Simulation summary

Task: estimate the DFT-HSE06 result for a (10-11)-oriented surface of W6V7 [R-3m, rhombohedral] (12.6 Å film).
Answer: work function 4.2 eV

Task: estimate the SCAN+rVV10 result for a (110)-oriented surface of AgPtLa2Mg4 [Amm2, orthorhombic] (9.7 Å film).
Answer: work function 3.6 eV

Task: estimate the DFT-HSE06 result for a (110)-oriented surface of Pt3Co [Pmmm, orthorhombic] (8.8 Å film).
Answer: work function 5.3 eV

Task: estimate the DFT-r2SCAN result for the (100) surface of Zr4PtGa [I422] (10.0 Å film).
Answer: work function 3.2 eV

Q: What does vdW-DF-C09 give for a (10-11)-oriented surface of ordered Ga0.4Al0.6 [R-3m, rhombohedral] (10.0 Å film)?
A: The work function is 4.1 eV.

Task: estimate the DFT-r2SCAN result for the (10-10) surface of Sc4Ru3Ga [R-3m] (6.5 Å film).
Answer: work function 3.5 eV

Q: What does HSE12 give for a slab model of the (001) surface of SnTiZr (about 8 Å thick (on the ordered crystal's own axes), with Ga for the outermost Sn) (remark: doubtful: this k-mesh is coarse for a metal)?
A: The work function is 3.5 eV.

Q: What does DFT-r2SCAN give for a (11-20)-oriented surface of AlPtSr2 [R3m, rhombohedral] (6.5 Å film)?
A: The work function is 2.8 eV.

Task: estimate the HSE03 result for a 2D sheet of BiZnCu [Cmcm, orthorhombic] (2 layers) (remark: doubtful).
Answer: work function 4.0 eV

Q: What does DFT-PBEsol give for a (100)-oriented surface of Ga2PtRhCa [P4/nmm, tetragonal] (8.5 Å film)?
A: The work function is 4.1 eV.

Q: What does DFT-PBEsol give for a slab model of the (110) surface of ordered In0.5Ga0.5Bi (about 13 Å thick (on the ordered crystal's own axes), with P for the outermost Bi)?
A: The work function is 4.3 eV.

Q: What does DFT-HSE06 give for the (100) surface of ScNbSi [I4/mmm] (5.7 Å film)?
A: The work function is 3.9 eV.

Task: estimate the DFT-HSE06 result for a slab model of the (10-10) surface of Mn3Zr3Ge2Si (about 11 Å thick (on the ordered crystal's own axes), with Sn for the outermost Ge) (remark: doubtful).
Answer: work function 3.9 eV

Q: What does DFT (LDA) give for a slab model of the (001) surface of In2CuLa (about 11 Å thick (on the ordered crystal's own axes), with Al for the outermost In)?
A: The work function is 4.1 eV.

Task: estimate the r2SCAN+D3(BJ) result for a (10-11)-oriented surface of Sn4AgPd2 [R-3m, rhombohedral] (11.2 Å film).
Answer: work function 4.4 eV

Q: What does DFT-r2SCAN give for a (110)-oriented surface of In4PdIrBa2 [Amm2, orthorhombic] (9.8 Å film)?
A: The work function is 3.2 eV.